We ran PBEsol + Landauer transport on Ni_Ru substitution at the Σ3 (112)[1-10] STGB in CsCl-type RuAl (1.15 solute atoms per nm²) (remark: the same calculation in r2SCAN missed its lab check on pure metals' clean boundaries; the solute hardly binds there; the solute's site lies off the boundary plane; may not be converged) and found that its solute-induced increase in specific grain boundary resistance is 0.073 fΩ m², its specific resistance (resistance × area) is 0.695 fΩ m², its average electron reflection coefficient is 48.7 % and its specific Landauer conductance (per unit area) is 0.7008 ×10¹⁵ S/m². We ran PBEsol + Landauer transport on chlorine at a coherent Σ3 (111)[1-10] twin boundary in face-centered cubic iridium (substituting for Ir, 5.21 solute atoms per nm²) (remark: the same calculation in r2SCAN missed its lab check on pure metals' clean boundaries; the solute changed the boundary's structure; may not be converged) and found that its solute-induced increase in specific grain boundary resistance is 0.693 fΩ m², its specific resistance (resistance × area) is 0.789 fΩ m², its average electron reflection coefficient is 60.2 % and its specific Landauer conductance (per unit area) is 0.7628 ×10¹⁵ S/m². We ran r2SCAN + Landauer transport on S substituting for Al at the Σ3 (111)[1-10] symmetric tilt grain boundary in CsCl-type NiAl (1.76 solute atoms per nm²) (remark: this method missed its lab check on pure metals' clean boundaries; may not be converged) and found that its solute-induced increase in specific grain boundary resistance is 0.196 fΩ m², its specific resistance (resistance × area) is 0.895 fΩ m², its average electron reflection coefficient is 49.2 % and its specific Landauer conductance (per unit area) is 0.5492 ×10¹⁵ S/m². When C at the asymmetric 35.4° grain boundary (1 -4 1)/(-11 -4 5) (Σ27) in bcc Mo (lowest arrangement found, 6.33 solute atoms per nm²) is calculated with r2SCAN + Landauer transport (remark: this method missed its lab check on pure metals' clean boundaries; the solute changed the boundary's structure), the solute-induced increase in specific grain boundary resistance is 0.263 fΩ m², the specific resistance (resistance × area) is 1.21 fΩ m², the R̄ (incident from (1 -4 1) grain) is 59.9 %, the R̄ (incident from (-11 -4 5) grain) is 59.2 % and the specific Landauer conductance (per unit area) is 0.4932 ×10¹⁵ S/m². When C at the Σ5 (210)[001] symmetric tilt grain boundary in fcc Rh (interstitial, 3.1 solute atoms per nm²) is calculated with PBEsol + Landauer transport (remark: the same calculation in r2SCAN missed its lab check on pure metals' clean boundaries), the solute-induced increase in specific grain boundary resistance is 0.067 fΩ m², the specific resistance (resistance × area) is 0.384 fΩ m², the average electron reflection coefficient is 47.4 % and the specific Landauer conductance (per unit area) is 1.233 ×10¹⁵ S/m². We ran PBEsol + Landauer transport on Sn substituting for Mo at the (112)[1-10] symmetric tilt grain boundary in C11b MoSi2 (2.44 solute atoms per nm²) (remark: the same calculation in r2SCAN missed its lab check on pure metals' clean boundaries; may not be converged; sensitive to the cell, as the crystal has few channels) and found that its solute-induced increase in specific grain boundary resistance is -3.3 fΩ m², its specific resistance (resistance × area) is 10.4 fΩ m², its average electron reflection coefficient is 60.0 % and its specific Landauer conductance (per unit area) is 0.05778 ×10¹⁵ S/m². We ran r2SCAN + Landauer transport on O at the asymmetric 35.4° grain boundary (1 -4 1)/(-11 -4 5) (Σ27) in fcc Cu (lowest arrangement found, 9.83 solute atoms per nm²) (remark: this method missed its lab check on pure metals' clean boundaries; the solute changed the boundary's structure; a lower structure may exist) and found that its solute-induced increase in specific grain boundary resistance is 1.85 fΩ m², its specific resistance (resistance × area) is 2.02 fΩ m², its average electron reflection coefficient is 69.6 % and its specific Landauer conductance (per unit area) is 0.3442 ×10¹⁵ S/m². When the θ-CuAl2 (101)[010] symmetric tilt grain boundary with Cl replacing Al (1.08 solute atoms per nm²) is calculated with PBEsol + Landauer transport (remark: the same calculation in r2SCAN missed its lab check on pure metals' clean boundaries; a lower structure of the clean boundary exists; may not be converged), the solute-induced increase in specific grain boundary resistance is 0.067 fΩ m², the specific resistance (resistance × area) is 0.704 fΩ m², the average electron reflection coefficient is 41.6 % and the specific Landauer conductance (per unit area) is 0.5908 ×10¹⁵ S/m². When Mg_Sc substitution at the Σ5 (210)[001] STGB in Cu3Au-type Al3Sc (2.68 solute atoms per nm²) is calculated with LAK + Landauer transport (remark: the same calculation in r2SCAN missed its lab check on pure metals' clean boundaries; may not be converged), the solute-induced increase in specific grain boundary resistance is 0.69 fΩ m², the specific resistance (resistance × area) is 2.25 fΩ m², the average electron reflection coefficient is 56.4 % and the specific Landauer conductance (per unit area) is 0.2503 ×10¹⁵ S/m². We ran LDA + Landauer transport on Mn substituted for Si at the (011) twin boundary in TiSi2 (C54 structure) (0.88 solute atoms per nm², with a the shortest axis and c the longest) (remark: the same calculation in r2SCAN missed its lab check on pure metals' clean boundaries; what a magnetic solute adds depends strongly on the functional; the functionals differ on the solute's moment; may not be converged) and found that its solute-induced increase in specific grain boundary resistance is 0.285 fΩ m², its specific resistance (resistance × area) is 1.08 fΩ m², its average electron reflection coefficient is 39.7 % and its specific Landauer conductance (per unit area) is 0.3679 ×10¹⁵ S/m². We ran LAK + Landauer transport on interstitial C at the asymmetric 35.4° grain boundary (1 -4 1)/(-11 -4 5) (Σ27) in bcc W (site ranked 11 of 77 from the most stable by a learned potential, 0.78 solute atoms per nm²) (remark: the same calculation in r2SCAN missed its lab check on pure metals' clean boundaries) and found that its solute-induced increase in specific grain boundary resistance is 0.113 fΩ m², its specific resistance (resistance × area) is 1.77 fΩ m², its R̄ (incident from (1 -4 1) grain) is 57.8 %, its R̄ (incident from (-11 -4 5) grain) is 56.2 % and its specific Landauer conductance (per unit area) is 0.3222 ×10¹⁵ S/m². We ran PBEsol + Landauer transport on Mn at the (11-21)[1-100] symmetric tilt grain boundary in hcp Ru (substituting for Ru, 4.77 solute atoms per nm²) (remark: the same calculation in r2SCAN missed its lab check on pure metals' clean boundaries; the functionals differ widely on the added resistance; what a magnetic solute adds depends strongly on the functional; may not be converged) and found that its solute-induced increase in specific grain boundary resistance is 0.080 fΩ m², its specific resistance (resistance × area) is 0.478 fΩ m², its average electron reflection coefficient is 42.8 % and its specific Landauer conductance (per unit area) is 0.8952 ×10¹⁵ S/m².